Simulation summary

Crystal, System, Functional, Remark, Result
O diffusion toward the bulk at the Si-terminated ZrSi2(021) surface, "axes c < a < b, the most weakly bound atom of an adsorbed layer of 4.9 O atoms/nm² (3 per cell), with the others left on the surface, from its most stable site on the surface to that up to 2.58 Å deep", r2SCAN+rVV10 + harmonic transition-state theory on rescaled rev-vdW-DF2 geometries and vibrations, not checked against measurements, log₁₀(k/s⁻¹) at 200 °C -6.9; log₁₀(k/s⁻¹) at 300 °C -3.5; log₁₀(k/s⁻¹) at 400 °C -1.0
LaAlO3 glass, "reaction La-O + H2 → La-H + H-O of one molecule with one La-O bond, at one 2.5 Å bond picked as typical, with the attacked La bonded to 8 O, and the leaving O to 1 Al and 3 La at angles of 92°, 98° and 104° to the bond", transition-state theory on r2SCAN+rVV10, "not checked against measurements; a learned potential made the glass; other bonds change too; the search is unsure in glasses with a metal; includes the molecule's move from another atom, where it may react more easily; leaves out any barrier to the bond's final parting; no tunnelling or back reaction", "log₁₀ k (k in s⁻¹, from the reactant complex, 400 °C) 7.1; log₁₀ k (k in s⁻¹, from the reactant complex, 900 °C) 9.5"
hydrogen outdiffusion at the molybdenum (100) surface, "the most weakly bound atom of an adsorbed layer of 15.1 H atoms/nm² (12 per cell), with the others left on the surface, from its most stable site up to 2.15 Å deep to that on the surface, no tunneling", RPBE + harmonic transition-state theory on rescaled rev-vdW-DF2 geometries and vibrations, not checked against measurements, log₁₀(k/s⁻¹) at 200 °C 11.6; log₁₀(k/s⁻¹) at 300 °C 11.9; log₁₀(k/s⁻¹) at 400 °C 12.1
inward transport of B at the Si-terminated RhSi(011) surface (MnP structure type), "axes b < a < c, 1.3 B atoms/nm², from its most stable site on the surface to that up to 2.15 Å deep", RPBE + harmonic transition-state theory on rescaled rev-vdW-DF2 geometries and vibrations, not checked against measurements, log₁₀(k/s⁻¹) at 200 °C 6.4; log₁₀(k/s⁻¹) at 300 °C 7.5; log₁₀(k/s⁻¹) at 400 °C 8.3
S diffusion toward the bulk at the Si-terminated NbSi2(10-12) surface, "1.0 S atoms/nm², from its most stable site on the surface to that up to 2.15 Å deep", r2SCAN+rVV10 + harmonic transition-state theory on rescaled rev-vdW-DF2 geometries and vibrations, "not checked against measurements; a lower route may have been missed; rough, as the saddle is mainly a motion of other atoms; the saddle leads to a state with a displaced host atom", log₁₀(k/s⁻¹) at 200 °C -46.8; log₁₀(k/s⁻¹) at 300 °C -36.4; log₁₀(k/s⁻¹) at 400 °C -29.1
amorphous TiSi2O6, "reaction Ti-O + NH3 → Ti-NH2 + H-O of one molecule with one Ti-O bond, at one 1.79 Å bond picked as typical, with the attacked Ti bonded to 4 O, and the leaving O to 1 Si and 1 Ti at an angle of 129° to the bond", transition-state theory on r2SCAN+rVV10, "not checked against measurements; a learned potential made the glass; other bonds change too; the search is unsure in glasses with a metal; includes the molecule's move from another atom, where it may react more easily; the attacked bond doesn't fully break; no tunnelling or back reaction", "log₁₀ k (k in s⁻¹, from the reactant complex, 400 °C) -2.6; log₁₀ k (k in s⁻¹, from the reactant complex, 900 °C) 3.9"
CaMgSi2O6 glass, "reaction Si-O + NH3 → Si-NH2 + H-O of one molecule with one Si-O bond, at one 1.62 Å bond picked for a low transition state, with the attacked Si bonded to 4 O, and the leaving O to 1 Si, 2 Mg and 1 Ca at angles of 77°, 96° and 147° to the bond", transition-state theory on r2SCAN+rVV10, "not checked against measurements; a learned potential made the glass; other bonds change too; may be several orders of magnitude too high; the search is unsure in glasses with a metal; the highest of 3 saddles; includes the molecule's move from another atom, where it may react more easily; rough, as the saddle's unstable mode wasn't resolved; the attacked bond doesn't fully break; no tunnelling or back reaction", "log₁₀ k (k in s⁻¹, from the reactant complex, 25 °C) -12.0"
outward diffusion of H at the ferromagnetic Co(0001) surface, "the most weakly bound atom of an adsorbed layer of 10.5 H atoms/nm² (5 per cell), with the others left on the surface, from its most stable site 2.15 to 4.3 Å deep to that up to 2.15 Å deep, no tunneling", BEEF-vdW + harmonic transition-state theory on rescaled rev-vdW-DF2 geometries and vibrations, not checked against measurements, log₁₀(k/s⁻¹) at 200 °C 6.2; log₁₀(k/s⁻¹) at 300 °C 7.4; log₁₀(k/s⁻¹) at 400 °C 8.3
P migration at Pd(111) (toward the bulk), "1.7 P atoms/nm², from its most stable site on the surface to that up to 2.15 Å deep", rev-vdW-DF2 + harmonic transition-state theory, not checked against measurements, log₁₀(k/s⁻¹) at 200 °C 1.1; log₁₀(k/s⁻¹) at 300 °C 3.1; log₁₀(k/s⁻¹) at 400 °C 4.6
inward O diffusion step at the CoSi2(110) surface terminated by Co and Si, "1.2 O atoms/nm², from its most stable site on the surface to that up to 2.15 Å deep", RPBE + harmonic transition-state theory on rescaled rev-vdW-DF2 geometries and vibrations, not checked against measurements; a lower route may have been missed, log₁₀(k/s⁻¹) at 200 °C -24.2; log₁₀(k/s⁻¹) at 300 °C -17.7; log₁₀(k/s⁻¹) at 400 °C -13.2
inward migration of C at the N-terminated (10-11) surface of ε-TaN, "1.2 C atoms/nm², from its most stable site on the surface to that up to 2.15 Å deep", RPBE + harmonic transition-state theory on rescaled rev-vdW-DF2 geometries and vibrations, "not checked against measurements; rough, as the saddle is mainly a motion of other atoms", log₁₀(k/s⁻¹) at 200 °C -4.8; log₁₀(k/s⁻¹) at 300 °C -1.7; log₁₀(k/s⁻¹) at 400 °C 0.4
amorphous SiO_x (x = 1.75) in a supercell of composition Si40O70, "reaction Si-Si + NH3 → Si-NH2 + H-Si of one molecule with one Si-Si bond, at one 2.35 Å bond picked as typical, with the attacked Si bonded to 3 O and 1 Si, and the leaving Si to 3 O and 1 Si at angles of 102°, 103° and 132° to the bond", transition-state theory on r2SCAN+rVV10, not checked against measurements; the glass is a bond-switching model; other bonds change too; may be several orders of magnitude too high; no tunnelling or back reaction, "log₁₀ k (k in s⁻¹, from the reactant complex, 25 °C) -35.7; log₁₀ k_eff (effective rate per bond in s⁻¹, equilibrium with 1 bar gas, 25 °C) -35.8"